## AgCuAl2Te4 [I-42m], (100) surface, 12.1 Å film
HSEsol results
CBM depth below vacuum: 4.3 eV

## Ba2TiMnSe6, (10-10) film, about 12 Å thick, with S for the outermost Se
HSE06 hybrid DFT results
remark: doubtful
CBM depth below vacuum: 4.0 eV

## cubic LiCaCoH6(110) surface [F-43m], 9.4 Å film
HSEsol results
CBM depth below vacuum: 2.3 eV

## tetragonal ordered MgS0.8Se0.2(100) surface [I4/mmm], 7.4 Å film
GGA-PBEsol results
CBM depth below vacuum: 3.5 eV

## monoclinic SnGeSe3 [P21/c], isolated sheet, 2 layers
rVV10 results
CBM depth below vacuum: 4.6 eV

## monoclinic Ba2In2O5(001) surface [C2/m], 5.9 Å film
r2SCAN meta-GGA results
CBM depth below vacuum: 3.4 eV

## Pd3V2S8, P_S (3-fold site) in a sheet, 3.12% P
HISS results
remark: doubtful
CBM depth below vacuum: 5.6 eV

## tetragonal AgZn2BO4(100) surface [I-42m], 7.1 Å film
DFT-LDA results
CBM depth below vacuum: 6.1 eV